DFT results

Task: estimate the PBEsol+D3(BJ) result for trigonal CaBeSbH [P3m1, No. 156].
Answer: CBM effective mass 0.51 m_e

Task: estimate the r2SCAN+D4 result for triclinic C4H5N3O5 [P-1, No. 2] (remark: doubtful).
Answer: CBM effective mass 4.86 m_e